r²SCAN predicts that Na3LiH4Te4 (P1, No. 1) (remark: doubtful) has a static dielectric constant of 5.2.